ZrTiZnIn in P4mm by hybrid DFT (HSE06) -> calculated VBM–CBM gap 0.00 eV